Calculated properties

threefold-coordinated Ge with two Si and one Ge neighbours and an unpaired dangling bond, near SiO₂ on relaxed Si₀.₂₅Ge₀.₇₅(001), 1.4 Å into the Si0.25Ge0.75 from interface 1, total charge +1, reaction: Ge-H + H in a bond of the channel → bare Ge + H2 | r²SCAN (remark: one path at one site in one model; the reactants have a lower arrangement; the same calculation in HSE06 missed its lab check) | energy of the initial state relative to the neutral dangling bond alone, H2 in the gas and a hole at the valence edge of Si0.25Ge0.75: 0.49 eV